Calculated properties

CdCu2GeSe2Te2 [#5]
functional: r²SCAN+rVV10
elastic constant (C44): 32.5 GPa
elastic constant (C55): 20.6 GPa
elastic constant (C66): 33.2 GPa
elastic constant (C15): -9.9 GPa
elastic constant (C25): 0.3 GPa
elastic constant (C35): 7.9 GPa

CuSn8Sr4 [#25]
functional: r2SCAN
electrons per atom (filled shells, Cu 3d): 9.8
band centre from the Fermi level (filled shells, Cu 3d): -3.16 eV
electrons per atom (filled shells, Sn 5s): 1.6
band centre from the Fermi level (filled shells, Sn 5s): -6.97 eV
electrons per atom (filled shells, Sn 5p): 3.1
band centre from the Fermi level (filled shells, Sn 5p): -2.02 eV

Be2F8K2Pb [#166]
functional: r2SCAN
electron mass (in the ab plane): 1.2 m_e
electron mass (along c): 2.3 m_e

CrGdO6Se [#163]
functional: r²SCAN+U
nearest neighbours (Se–O): 1.80 Å
nearest neighbours (Cr–O): 1.97 Å
nearest neighbours (Gd–O): 2.33 Å

RbGdBeS3 [Cmcm]
functional: r²SCAN+rVV10
electron density of states mass: 0.88 m_e
effective density of conduction states at 300 K: 2.1e+19 per cm³
distance to the next conduction band of its spin: 0.19 eV
hole mass: 1.1 m_e
hole density of states mass: 2.5 m_e
effective density of valence states at 300 K: 9.7e+19 per cm³

Ca2Ti2O5Se2 [C2/m]
functional: r2SCAN
field gradient Vzz (Ca): 0.61 ×10²¹ V/m²
field gradient's asymmetry (Ca): 0.82
quadrupole coupling size (Ca): 0.603 MHz
highest NQR line (Ca): 0.120 MHz
field gradient Vzz (Ti): 3.67 ×10²¹ V/m²
field gradient's asymmetry (Ti): 0.01

In2PdSc6 [#189]
functional: r2SCAN
reflectance (450 nm): 43 %
reflectance (550 nm): 44 %
reflectance (633 nm): 49 %
reflectance (650 nm): 50 %

C3Cs3IO9Pb2 [#12]
functional: r2SCAN
hole mass (along c): 1.3 m_e
hole mass (along b): 2.6 m_e

BeCdTe2 [#26]
functional: r²SCAN+rVV10
energy above hull: 40 meV/atom
cohesive energy: 3.01 eV/atom
density: 5.59 g/cm³
formation energy with spin-orbit coupling: -0.440 eV/atom

OSc3Zn3 [#227]
functional: r2SCAN
colour CIELAB (L*): 75
colour CIELAB (a*): 5
colour CIELAB (b*): 7
colour CIELAB (C*): 9

BaGaSc [#129]
functional: r2SCAN
volume: 30.9 Å³ per atom

Tl2Zn(H2P2O7)2·2H2O [P-1]
functional: r2SCAN
mean electron mass: 1.10 electron masses

Sr2LaCu3O6 [P4/mmm]
functional: r2SCAN
hole mass (in the ab plane): 3.5 m_e

Ba4F24HP3 [#2]
functional: r2SCAN
energy above hull: 8 meV/atom
cohesive energy: 4.63 eV/atom
density: 4.09 g/cm³

BiNi2Y6 [#71]
functional: r2SCAN
mean Bader charge (Y): 1.08 e
mean Bader charge (Ni): -2.20 e
mean Bader charge (Bi): -2.09 e

Rh5RuSc6 [#65]
functional: r2SCAN
volume: 16.5 Å³ per atom

C16H14CuN8 [#14]
functional: HSE06
calculated band gap: 3.36 eV

Ga2SnZr5 [#140]
functional: r2SCAN
net spin moment (with spin-orbit coupling): 3.82 μB per formula unit

Cu2GeNi3 [#65]
functional: r2SCAN
plasma frequency: 4.94 eV
rms Fermi velocity: 5.54 ×10⁵ m/s
resistivity times mean free path: 11.7 ×10⁻¹⁶ Ω m²
lowest plasma frequency: 3.71 eV
highest plasma frequency: 6.36 eV
resistivity times mean free path along best axis: 7.28 ×10⁻¹⁶ Ω m²

AlGaO4Ra [#150]
functional: HSE06
calculated band gap: 4.92 eV

C20H24CuN18O8 [P-1]
functional: r²SCAN+rVV10
distance to the next valence band of its spin: 0.34 eV
distance to the valence top of the other spin: 0.35 eV

PdPt2Cu [Imma]
functional: r2SCAN
volume: 14.4 Å³ per atom

AuZn3Zr3 [#44]
functional: r2SCAN
energy of formation: -0.35 eV per atom

Au4SbSn2 [#11]
functional: r2SCAN
volume: 21.9 Å³ per atom

CSbSiY4 [#63]
functional: r2SCAN
interband ε2 (3 eV): 12
interband ε2 (5 eV): 8.2

RhZnGa4 [I4/mcm]
functional: r2SCAN
width of hyperbolic range: 0.00 eV
mean interband ε2 from 800 to 2500 nm: 49

Na2Ca3US6 [C2/m]
functional: r2SCAN
distance to the next valence band of its spin: 0.04 eV

C14H10BrMnN2O3S [#2]
functional: r²SCAN+rVV10
quadrupole coupling size (S): 36.4 MHz
highest NQR line (S): 20.3 MHz
field gradient Vzz (Br): 29.4 ×10²¹ V/m²
field gradient's asymmetry (Br): 0.10
quadrupole coupling size (Br): 220 MHz
highest NQR line (Br): 110 MHz

As3Cd4K [#166]
functional: r²SCAN+rVV10
bulk modulus: 41 GPa

Y2HfO5 [Pnma]
functional: r2SCAN
electron mass (along b): 0.67 m_e
electron mass (along a): 0.69 m_e
electron mass (along c): 1.5 m_e

Cr2S6Tl2U [#12]
functional: r2SCAN
mean Bader basin volume (Tl): 30.5 Å³
mean Bader basin volume (Cr): 10.0 Å³
mean Bader basin volume (U): 19.0 Å³
mean Bader basin volume (S): 26.4 Å³

AsAu5Ca6 [#71]
functional: r2SCAN
volume: 23.5 Å³ per atom